First-principles data

crystal & space group & system & method & remark & result \\
\hline
gaseous InBr3(SMe2) & - & name: tribromo(dimethyl sulfide)indium & ωB97M-V//ωB97X-D3(BJ) & not checked against measurements; DFT may falsely share the charge between the ion's pieces & IE_ad (cation made up of loosely associated fragments) 9.07 eV \\
the gas-phase dissociation NbI3⁺ → NbI2 + I⁺ & - & - & ωB97M-V//ωB97X-D3(BJ) & not checked against measurements; includes a large, rough spin-orbit shift & ΔE_diss(0 K) 5.49 eV \\
4H-SiC & P63mc & Ni on Si's site, 4H polytype, charge +1, spin 1/2, on the hexagonal site of Si, about Cs symmetry, nucleus: C with 4 Si at 1.88 to 1.89 Å, 4.74 Å from the atom with the most spin, mean of 2 alike & HSE06 hybrid DFT & - & isotropic HFCC for ¹³C 7.39 MHz; dipolar part of the ¹³C hyperfine interaction, (A∥ − A_iso)/2 1.82 MHz; net spin within the atom's Voronoi cell 0.015 electrons; Ns↑ − Ns↓ in the atom's PAW sphere 0.001 electrons; p-projected spin magnetization within the atom's PAW sphere 0.009 electrons \\
initially bare amorphous InGaZnO4, after replacing 0.9 O per nm² by S & - & 1.16 nm² cell & HSE06//r²SCAN+rVV10 & one patch of a glass that a learned potential made & shift of the vacuum level from the unmodified surface, relative to the potential deep in the slab 0.10 eV \\
H_i in a-In-Ga-Zn-O (In:Ga:Zn = 2:1:1) & - & electron chemical potential at the CBM, ½H₂ as the reservoir & r2SCAN meta-GGA & a learned potential made the glass; the activation energy is too high, to judge by measurements & SD over samples of E_f,min + Em,LR, q = +1 0.09 eV \\
c-Si & - & S-N pair (S_Si–Nᵢ), charge +1, Cs symmetry, local vibrational mode: the 3rd highest of 3, mostly of atoms other than the defect's N and S & r2SCAN meta-GGA & - & fractional contribution to the mode kinetic energy from a Si neighbour 1.76 Å away from the N of the defect 0.51; fractional contribution to the mode kinetic energy from a Si neighbour 1.73 Å away from the N of the defect 0.19; fractional contribution to the mode kinetic energy from a Si neighbour 1.71 Å away from the N of the defect 0.15; proportion of the vibrational mode's kinetic energy localised on the nitrogen of the defect 0.08 \\
substitutional Ag at the Cu site 3.5 Å below the Al-terminated θ-CuAl₂(001) surface & - & - & BEEF-vdW on rescaled rev-vdW-DF2 geometries & the same calculation in rev-vdW-DF2 missed its lab check on pure metals & substitutional energy of Ag at the Cu site (μ_Ag and μ_Cu from the pure solids) 0.94 eV \\
otherwise adsorbate-free Si(001) 2×1 surface with one Ge atom in the subsurface directly under the adsorption site & - & reaction H* + H* → H2(g) (recombinative desorption) at neighbouring atoms of two dimers in one row (Si-H and Si-H), 2.36 nm² surface cell & r²SCAN+rVV10 & a bare dimer is flat rather than buckled in some state & zero-point correction to the activation barrier -0.10 eV; difference in zero-point energy between the separated products and the reactant state (products minus reactant) -0.16 eV \\
atomic Cl adsorbed on hydroxylated hexagonal La2O3(0001), with 10.0 OH per nm² & - & adsorbate density 0.83 nm^-2 & rev-vdW-DF2//r²SCAN+rVV10 & not checked against measurements; one of several forms of this termination; the surface is metastable, as it has a lower form & Ead (negative values indicate attraction to the surface) -2.32 eV; ΔE_ads relative to ½ Cl₂(g) -0.91 eV \\
dissociation of [CdF(H₂O)₅]⁺ into [CdF(OH)(H₂O)₃], H₂O and H⁺ in water & - & - & PBE0-D3(BJ)/SMD//B3LYP-D4 with 12 explicit outer waters & the same calculation in ωB97M-V/SMD missed its lab check; the method's mean absolute error on like measurements is 2.2 log units & ionisation constant pKa at 25 °C 9.0 \\
removal of NH₃ from gaseous HfF(NH₃) to leave HfF & - & - & ωB97M-V//ωB97X-D3(BJ) & not checked against measurements & bond cleavage energy at 0 K 0.85 eV \\
amorphous In-Ga-Zn oxide (In:Ga:Zn = 2:1:2) & - & In atom (neighbours O at 2.05, 2.19, 2.21, 2.31 and 2.49 Å; H at 1.84 Å; nearest metal In at 2.94 Å; 1.84 Å from the defect) at an O vacancy holding one H (charge -1; as H on metal; the missing O was bonded to 2 In and 2 Zn; nearest metals In at 2.2 Å, In at 2.2 Å, Zn at 2.5 Å, Zn at 2.9 Å and Zn at 3.0 Å) & r2SCAN meta-GGA & such values missed their lab check, which had only other elements; a learned potential made the glass; it may ionize in a larger cell; metals trap two of the electrons, and in HSE06 such forms are almost never as stable as charge +1; includes a lasting rearrangement of the glass & ¹¹⁵In C_Q -359 MHz; electric field gradient asymmetry parameter 0.42 \\
BH₃/Mo(321) adsorption system & - & - & r²SCAN+rVV10//rev-vdW-DF2 & the same calculation in rev-vdW-DF2 missed its lab check on binding energies & ΔG of adsorption at 200 °C and a pressure of 10 Pa, harmonic adsorbate model -1.99 eV; ΔG of adsorption at 300 °C and a pressure of 10 Pa, harmonic adsorbate model -1.74 eV; ΔG of adsorption at 400 °C and a pressure of 10 Pa, harmonic adsorbate model -1.50 eV \\
one Bi atom on free-standing pristine monolayer GaSe & - & - & HSE06+rVV10 on r²SCAN+rVV10 geometries & not checked against measurements; assumes that the spin changes freely & out-of-plane migration barrier through the layer from the landing site 2.22 eV \\
amorphous mixed oxide of indium, gallium and zinc in the atomic proportions 4:2:3 & - & Ga atom (bonded to 4 O; 3.21 Å from the defect) at interstitial H (charge -1; as a hydroxyl; nearest metals Zn at 2.5 Å, In at 2.7 Å, In at 2.7 Å, In at 2.9 Å and Ga at 3.1 Å) & HSE06 on r²SCAN geometries & such values missed their lab check; a learned potential made the glass; it may ionize in a larger cell; metals trap two of the electrons, and in HSE06 such forms are almost never as stable as charge +1; the sign means little, as η is near 1 & ⁷¹Ga quadrupolar coupling constant C_Q -9.6 MHz \\
β-Si3N4 & P63/m & Mg on Si's site, net spin 1 μB at charge -1 and 0 μB at charge -2 & HISS & such values missed their lab check & luminescence band width at 0 K for capture of an electron by the defect with charge -1 0.71 eV; emission bandwidth at 0 K for hole capture by a center of charge -2 0.65 eV \\
a free-standing (001) film of 6 cation layers cut from non-polar orthorhombic (Pbcn) ZrO2 & - & indexed on a 5.0 × 5.6 × 5.2 Å cell, bare & one-shot HSE06 on r²SCAN+rVV10 orbitals and geometries & not checked against measurements; the Pbcn crystal isn't quite a minimum; the film left that phase as it relaxed, and what it became depends on the search; the k-mesh can miss a band edge & ionisation energy I (mean of top and bottom faces) 8.41 eV; mean electron affinity of the two faces 3.29 eV; theoretical band gap Eg (counting any surface states) 5.12 eV \\
interfacial Al in the Cu(111)/bcc-Ta(110) coincidence-lattice supercell & - & solute coverage 1 atom per 0.78 nm², 14:10 coincidence cell, 10.2° rotation, Ta strained 3.1% and -2.7% & DFT (PBEsol) & the same calculation in r2SCAN missed its lab check; an idealized interface, with no sites tried inside the Ta; the conductor would break within itself first & ΔW_sep per solute atom (Rice-Wang), solute on the Cu fracture surface, negative for embrittlement -0.11 eV \\
cubic SrTiO₃ & Pm-3m & Sb atom occupying a Ti lattice site & DD-RSH-CAM & - & r_min(Sb–O), charge state q = +1 1.95 Å; Sb dopant offset from the lattice site at q = +1 0.00 Å; r_min(Sb–O), charge state q = 0 1.94 Å; Sb dopant offset from the lattice site at q = 0 0.01 Å \\
single gas-phase pair of neutral O and Ne atoms & - & Φ = V/VC, with VC the bare-nucleus Coulomb repulsion, lowest electronic state found & scalar-relativistic r²SCAN & not checked against measurements & φ(r = 0.07 Å) 0.632; φ(r = 0.1 Å) 0.537; φ(r = 0.125 Å) 0.470; φ(r = 0.15 Å) 0.415; φ(r = 0.2 Å) 0.333; φ(r = 0.25 Å) 0.274 \\
centrosymmetric orthorhombic (Pbcn) HfO₂ with Al dopants on 6.25% of the metal sites and dopant-compensating vacancies on 1.56% of the O sites & - & in-plane cell vectors of the polar phase's (001) plane scaled by -3% biaxial strain, own orientation of lowest energy, one special quasi-random Hf₃₀Al₂O₆₃ cell & HSE06 on r²SCAN+rVV10 geometries & not checked against measurements & highest occupied level relative to that of the polar Pca2_1 film, aligned at the anions -0.43 eV; E_CBM − E_CBM(polar Pca21 film), aligned at the anions -0.45 eV \\
tetragonal WB & - & at the r2SCAN equilibrium geometry & r²SCAN + Boltzmann transport with a constant relaxation time & this method missed its lab check on Hall coefficients for a constant mean free path & ordinary Hall coefficient for B ∥ a and ωcτ ≪ 1 at 295 K (RH < 0 for electrons) -1.20 ×10⁻¹⁰ m³/C; ordinary weak-field Hall coefficient at 295 K with the field along the c axis (negative for electron-like carriers) -0.457 ×10⁻¹⁰ m³/C; directional mean of the ordinary Hall coefficient for ωcτ ≪ 1 at 295 K (RH < 0 for electrons) -0.951 ×10⁻¹⁰ m³/C \\
Si vacancy defect near the (110) Si/SiO₂ interface & - & site with 4 bonded Si neighbours, 4.7 Å into Si from interface 1 & r2SCAN meta-GGA & one site in one model; a nearby site is lower; a lower state of another sort isn't counted; the same calculation in HSE06 missed its lab check & effective correlation energy U_eff at charge state +1 0.07 eV; effective correlation energy U_eff at charge state 0 0.74 eV \\
amorphous Al2O3 with 7.2 OH per nm², carrying the product of Ru(dmbd)(CO)3 → Ru(dmbd)(CO)2* + CO & - & reaction Ru(dmbd)(CO)2* + H2 → Ru(dmbd)(CO)2(H2) (which leaves the surface), 1.11 nm² cell, gas at 10 Pa & transition-state theory on HSE06-D3(BJ)//r²SCAN+rVV10 & not checked against measurements; one patch of a glass that a learned potential made; the slab has a lower form & Arrhenius Ea of the reaction from the adsorbed state at 250 °C 0.75 eV; common logarithm of the forward reaction rate coefficient (per second, from the adsorbed state) at 250 °C 4.7; log10 of the rate constant of the reverse reaction in s⁻¹ at 250 °C 8.0; Ea,des of the gaseous product at 250 °C (Arrhenius) 0.71 eV; log10(k_des/s⁻¹) of the gaseous product at 250 °C 11.2; log10 γ (γ = reaction probability per collision) at 250 °C -7.5 \\
reaction Rh(CH2CHCH2)(CO)2(g) + Al(CH3)3(g) + 4/3 H2(g) → RhAl(s) + 11/9 CH3CHCH2(g) + 2 CO(g) + 7/3 CH4(g) & - & - & RPBE//rev-vdW-DF2 & this method missed its lab check, putting depositions too far uphill & ZPE-uncorrected reaction energy (electronic energies only) -2.80 eV; free energy change of the reaction at 200 °C, 1 bar of each gas -3.82 eV; free energy change of the reaction at 300 °C, 1 bar of each gas -4.06 eV; free energy change of the reaction at 400 °C, 1 bar of each gas -4.28 eV \\
an O vacancy near the interface of orthorhombic Hf0.5Zr0.5O2(100) on amorphous SiO2 & - & 1.8 Å into the amorphous SiO2 from interface 1, total charge 0, reaction: Si-Si + a free H atom → Si• + H-Si, or a bridge of H & LC-ωPBE & one path at one site in one model; an end point may not be fully relaxed; may include a change elsewhere in the stack; the path dips below its end; not checked against measurements & energy of the final state relative to the neutral site alone and a free H atom -0.26 eV \\
RuAl & Pm-3m & free-standing 0.75 nm thick (100) film, 5 atomic layers, both faces Al-terminated, with 5.6 Cl atoms/nm² adsorbed in an ordered layer on the top face & r2SCAN meta-GGA & - & relaxed d_1,2 (top layer = 1) 1.358 Å; relaxed d_2,3 (top layer = 1) 1.518 Å; relaxed d_3,4 (top layer = 1) 1.576 Å \\
RuH₂(a) + H(a) → RuH(a) + H₂(a) on CsCl-type RuSi(110) (Ru/Si-terminated) & - & - & harmonic transition-state theory on RPBE//rev-vdW-DF2 & the path may rise further; only an estimate, as no saddle converged & lg(kf/s⁻¹) at 200 °C, site-normalised, unit coverages 6.4; lg(kf/s⁻¹) at 300 °C, site-normalised, unit coverages 7.4; lg(kf/s⁻¹) at 400 °C, site-normalised, unit coverages 8.2; log10 of the site-normalized backward rate constant in s⁻¹ at unit coverages, 300 °C 11.4 \\
amorphous mixed oxide of indium, gallium and zinc in the atomic proportions 1:3:6 & - & 12 non-hydroxyl O atoms (those within 4 Å of the defect) at interstitial H (charge +1; as a hydroxyl; nearest metals Ga at 2.3 Å, Zn at 2.5 Å, In at 2.6 Å, In at 2.9 Å and Ga at 2.9 Å) & r2SCAN meta-GGA & not checked against measurements; a learned potential made the glass; without the cell's charged background, about 0.2 eV higher per unit of positive charge & mean O 1s ΔBE (initial state, same atoms, defective minus defect-free) 0.08 eV \\
bixbyite In2O3 & Ia-3 & interstitial B, with the pure elements as reservoirs & HSE06 hybrid DFT & a lower state may be missing; not checked against measurements & formation energy for EF in the middle of the band gap -4.62 eV; stable charge state q at midgap EF 3 e; defect formation energy at the valence band maximum (q = +3) -8.53 eV \\
cubic Y2O3 & Ia-3 & vacancy of O next to a vacancy of O, in its lowest form at each charge & HSE06 hybrid DFT & the supercell may bias an open shell's anisotropy; not checked against measurements & biaxial strain coefficient of the defect formation energy ((001) plane, tensile positive), lowest value over all orientations, charge state -1, Fermi energy at the valence-band edge -63 meV/%; maximum dE_f/dε over defect orientations for biaxial tensile strain in the (001) plane, q = -1, EF at the VBM -29 meV/%; rate of change of the formation energy with uniaxial-stress tensile strain along [110], q = -1, Fermi energy at the valence band edge, lowest value over orientations -25 meV/%; max ∂E_form/∂ε for [110] uniaxial stress, tension positive, maximum taken over orientations, charge state q = -1, εF = VBM -1 meV/% \\
WO3 & P21/c & Zr on W's site & HSE06 hybrid DFT & this charge state isn't settled & r_min(Zr–O), charge state q = +2 1.93 Å; Zr dopant offset from the lattice site at q = +2 0.62 Å; r_min(Zr–O), charge state q = +1 1.94 Å; Zr dopant offset from the lattice site at q = +1 0.48 Å; r_min(Zr–O), charge state q = -2 1.93 Å; Zr dopant offset from the lattice site at q = -2 0.07 Å \\